Computed values

When holes in the valence band of VBO₄ (space group I-4) is calculated with r²SCAN with spin–orbit coupling, the thermoelectric power at 300 K and a carrier density of 1e+18 cm⁻³ is 766 uV/K, the thermoelectric power at 300 K and a carrier density of 1e+19 cm⁻³ is 568 uV/K, the thermoelectric power at 300 K and a carrier density of 1e+20 cm⁻³ is 372 uV/K and the thermoelectric power at 300 K and a carrier density of 1e+21 cm⁻³ is 191 uV/K. When holes in the valence band of ordered In₀.₇₅Ga₀.₂₅P (space group P-43m) is calculated with HSE06 with spin–orbit coupling, the thermoelectric power at 600 K and a carrier density of 1e+18 cm⁻³ is 628 uV/K, the thermoelectric power at 600 K and a carrier density of 1e+19 cm⁻³ is 431 uV/K, the thermoelectric power at 600 K and a carrier density of 1e+20 cm⁻³ is 242 uV/K and the thermoelectric power at 600 K and a carrier density of 1e+21 cm⁻³ is 88 uV/K.